HSE run on U2Co2Ga in P4/mbm finished: computed band gap = 0.0 eV
MACE-MPA-0 (machine-learned potential) run on Ti2Mo5 in C2/m finished: volume = 16 Å³ per atom
PBEsol+D3(BJ) run on EuFCl in P4/nmm finished: net moment = 2.3 μB per atom
GGA-PBEsol run on Zr4Pd4Cu4Ga2AlIn in I-42m finished: volume = 16 Å³ per atom
r²SCAN run on Y5As4Te in Immm finished: density = 5.660 g/cm³, mean distance to the nearest neighbour = 2.889 Å, lattice constant a = 4.152 Å, lattice constant b = 5.900 Å, lattice constant c = 20.89 Å, mean distance from the Y site to its 6 nearest neighbours = 2.949 Å
revPBE0 run on BiGa2AlN4 in Ama2 (remark: doubtful: it includes the strain energy of another functional's geometry) finished: energy relative to the I-4 order = 1.503 meV/atom
r²SCAN run on Ga4Al4AsPSb6 in Cm, at 6 GPa finished: volume = 25 Å³ per atom
GGA-PBEsol run on ordered MnIn0.5Ga0.5 in P4/mmm finished: mean distance to the nearest neighbour = 2.725 Å, lattice constant a = 3.933 Å, lattice constant c = 3.772 Å, mean distance from the In site to its 12 nearest neighbours = 2.744 Å
GGA-PBEsol run on K2UO4 in Cmmm (remark: without LO-TO splitting) finished: top optical phonon = 693 cm⁻¹
r²SCAN run on CrPt2Cd in P4/mmm finished: bulk modulus = 170 GPa
PBEsol+DMFT run on MgBeMn2Te4 in Cm, [010] axis strained uniaxially by +1.5% finished: largest lasting moment of a d shell in the paramagnet = 4.754 μB, largest instantaneous moment of a d shell = 4.780 μB
GGA-PBEsol run on Lu2NO in R-3m finished: density of states within about 0.2 eV of the Fermi level = 0.225 states/eV per atom, mean Fermi velocity = 8.502 10⁵ m/s